When an Re cluster (n = 2) deposited on α-cristobalite SiO2(101) with 4.9 Q³ (single) silanols per nm² (unreacted with the surface) is calculated with rev-vdW-DF2 (remark: the same calculation in r2SCAN+rVV10 missed its lab check; rests on an intact structure that is metastable against reacting with the surface), the flat-lying to heaped or upright conversion energy is -0.29 eV. We ran r²SCAN+rVV10 on Sn_n (n = 4) on O-precovered W(110) (½ ML O in threefold hollows, 2×1 periodicity) (unreacted with the surface) (remark: this method missed its lab check; a larger cell may hold a lower, longer shape; the flat form isn't level) and found that its flat-lying to heaped or upright conversion energy is 0.58 eV. We ran rev-vdW-DF2 on a 2-atom Mn cluster on bare GaAs(110) (unreacted with the surface) (remark: the same calculation in r2SCAN+rVV10 missed its lab check; an atom lies within the surface; the heaped form may be barely stable, or a saddle) and found that its flat-lying to heaped or upright conversion energy is -0.38 eV. When 4-atom Ag nucleus on a Rh(111) substrate (unreacted with the surface) is calculated with r²SCAN+rVV10 (remark: this method missed its lab check; the slab's magnetism may be an artefact), the flat-lying to heaped or upright conversion energy is 0.90 eV. When Au_3 on clean RuO2(110) (unreacted with the surface) is calculated with PBEsol (remark: the same calculation in r2SCAN+rVV10 missed its lab check; the slab's magnetism may be an artefact), the flat-lying to heaped or upright conversion energy is -0.22 eV. When a 5-atom Co nanocluster on the clean (10-10) face of wurtzite-type ZnO (unreacted with the surface) is calculated with PBEsol (remark: the same calculation in r2SCAN+rVV10 missed its lab check; rests on an intact structure that is metastable against reacting with the surface), the flat-lying to heaped or upright conversion energy is -0.56 eV. When Pd_4/β-Si3N4(10-10) with surface NH2 and NH densities of 4.5 and 4.5 nm⁻², respectively (unreacted with the surface) is calculated with PBEsol (remark: the same calculation in r2SCAN+rVV10 missed its lab check; the flat form isn't level), the flat-lying to heaped or upright conversion energy is -0.13 eV. We ran PBEsol on 4-atom Nb nucleus on an Ir(111) substrate (unreacted with the surface) (remark: the same calculation in r2SCAN+rVV10 missed its lab check) and found that its flat-lying to heaped or upright conversion energy is 1.30 eV. We ran rev-vdW-DF2 on a 3-atom Sb cluster adsorbed on H-passivated Si(100)-2×1, one H bonded to every dimer atom (unreacted with the surface) (remark: the same calculation in r2SCAN+rVV10 missed its lab check; rests on an intact structure that is metastable against reacting with the surface; the flat form isn't level) and found that its flat-lying to heaped or upright conversion energy is -0.05 eV. When a 3-atom Cu cluster on bare IrO2(110) (unreacted with the surface) is calculated with RPBE (remark: the same calculation in r2SCAN+rVV10 missed its lab check; may include a change of the surface itself; the thin slab distorts), the flat-lying to heaped or upright conversion energy is 0.30 eV. We ran RPBE on a supported Nb_2 cluster on the θ-TaN(0001) surface with a complete NH layer in the next N positions (unreacted with the surface) (remark: the same calculation in r2SCAN+rVV10 missed its lab check; rests on an intact structure that is metastable against reacting with the surface; an idealized termination) and found that its flat-lying to heaped or upright conversion energy is 1.63 eV. When a 3-atom Pt cluster on hydroxylated monoclinic HfO2(-111), with 2.3 terminal OH and 2.3 bridging OH per nm² (unreacted with the surface) is calculated with rev-vdW-DF2 (remark: the same calculation in r2SCAN+rVV10 missed its lab check), the flat-lying to heaped or upright conversion energy is -0.28 eV.